4H-SiC in P63mc, B on C's site next to B on C's site, in its lowest form at each charge by DD-r²SCAN (remark: not checked against measurements) -> lowest principal value of the force dipole tensor at defect charge q = +1, Fermi level at the top of the valence band (positive when it dilates the crystal) -1.4 eV, intermediate principal value of the elastic dipole tensor (positive = expansive) for charge state +1, Fermi level at the VBM 17.0 eV, highest elastic dipole principal value for the defect with charge +1, Fermi level at the top of the valence band (expansion positive) 22.4 eV
beta-Si3N4 in P63/m, Ir on Si's site, in its lowest form at each charge by r²SCAN (remark: the spin is unsure; the supercell may bias an open shell's anisotropy; not checked against measurements) -> lowest principal value of the force dipole tensor at defect charge q = -1, Fermi level at the top of the valence band (positive when it dilates the crystal) 2.6 eV, intermediate principal value of the elastic dipole tensor (positive = expansive) for charge state -1, Fermi level at the VBM 18.3 eV, highest elastic dipole principal value for the defect with charge -1, Fermi level at the top of the valence band (expansion positive) 22.7 eV